Calculated properties

Compound & Space group & Method & Energy relative to wurtzite [meV per atom] \\
\hline
B1 AlN & - & RPBE & 156.1 \\
hexagonal GaN & P6$_{3}$/mmc & SCAN & 609.7 \\